Q: What does r²SCAN give for Mg6TiO8 [Fm-3m]?
A: The field gradient Vzz (Mg) is 0.38 ×10²¹ V/m², the field gradient's asymmetry (Mg) is 0.20, the quadrupole coupling size (Mg) is 1.84 MHz, the highest NQR line (Mg) is 0.547 MHz and the field gradient Vzz (Ti) is 0.00 ×10²¹ V/m².

Q: What does r²SCAN give for Ca3Ag3Sb2As [P-62m, #189]?
A: The permittivity at 633 nm (ε1) is 17 and the permittivity at 633 nm (ε2) is 9.4.

Task: estimate the r2SCAN+rVV10 shifted to the HSE06 gap result for Cs3HF2 [P-3m1, #164].
Answer: refractive index at long wavelengths 1.60, electronic permittivity 2.54, refractive index at 589 nm 1.62, birefringence at long wavelengths 0.005, birefringence at 589 nm 0.005 and Abbe number 38

Q: What does r2SCAN+U+rVV10 give for AgFeBrCl3 [P1, #1]?
A: The mean Bader charge (Ag) is 0.59 e, the mean Bader charge (Fe) is 1.55 e, the mean Bader charge (Br) is -0.46 e and the mean Bader charge (Cl) is -0.56 e.

Q: What does r2SCAN shifted to the HSE06 gap give for Gd2WO6 (gadolinium tungsten oxide) [P2_12_12_1, #19]?
A: The onset of direct absorption at 1 per μm is 4.97 eV, the calculated onset above band gap is 0.01 eV, the onset of direct absorption at 10 per μm is 5.21 eV, the direct absorption at 589 nm is 0.00 per μm and the efficiency of an ideal solar cell 0.5 μm thick by direct absorption is 0.0 %.

Task: estimate the r²SCAN result for SrPt3Ga6 intermetallic [P2_1/m, #11].
Answer: mean Bader basin volume (Sr) 19.5 Å³, mean Bader basin volume (Pt) 25.0 Å³ and mean Bader basin volume (Ga) 16.1 Å³

Q: What does r²SCAN give for MnRh2Se4 (manganese rhodium selenide) [Fd-3m, #227]?
A: The volume is 20.8 Å³ per atom.

Q: What does r2SCAN+rVV10 give for C9H15NO2 [P1, #1]?
A: The elastic constant (C11) is 19.8 GPa, the elastic constant (C12) is 3.5 GPa, the elastic constant (C13) is 13.3 GPa, the elastic constant (C22) is 27.5 GPa, the elastic constant (C23) is 4.1 GPa and the elastic constant (C33) is 22.2 GPa.